{"compound": "gas-phase dissociation ZrF(NMe2)⁻ → Zr(NMe2)⁻ + F", "method": "ωB97M-V//ωB97X-D3(BJ)", "remark": "not checked against measurements", "D(0 K) [eV]": 6.95}
{"compound": "the gas-phase dissociation CF2BrI⁺ → CF2Br⁺ + I", "method": "ωB97M-V//ωB97X-D3(BJ)", "remark": "not checked against measurements", "D(0 K) [eV]": 0.37}
{"compound": "gas-phase dissociation Ru(allyl)Cl(CO)2⁻ → Ru(allyl)(CO)2 + Cl⁻", "method": "ωB97M-V//ωB97X-D3(BJ)", "remark": "not checked against measurements", "D(0 K) [eV]": 1.45}
{"compound": "fragmentation pathway [HfF₂Cl]⁺ → HfF₂ + [Cl]⁺ (gas phase)", "method": "ωB97M-V//ωB97X-D3(BJ)", "remark": "not checked against measurements; the spin-orbit correction may lower a closed shell slightly too much", "D(0 K) [eV]": 10.05}
{"compound": "gas-phase dissociation MoF5(NHtBu)⁻ → MoF5⁻ + NHtBu", "method": "ωB97M-V//ωB97X-D3(BJ)", "remark": "not checked against measurements", "D(0 K) [eV]": 2.30}
{"compound": "TaCl₂(NH₂)⁻ + Cl dissociation channel of isolated TaCl₃(NH₂)⁻", "method": "ωB97M-V//ωB97X-D3(BJ)", "remark": "not checked against measurements; spin-contaminated; a ground state's spin is unsure", "D(0 K) [eV]": 5.02}
{"compound": "bond cleavage in isolated MnCl(CO)₅⁻ giving MnCl(CO)₄⁻ + CO", "method": "ωB97M-V//ωB97X-D3(BJ)", "remark": "not checked against measurements", "D(0 K) [eV]": 0.16}
{"compound": "gas-phase dissociation LaCp⁺ → La⁺ + Cp", "method": "ωB97M-V//ωB97X-D3(BJ)", "remark": "not checked against measurements; an atom's spin-orbit lowering may be too small", "D(0 K) [eV]": 4.82}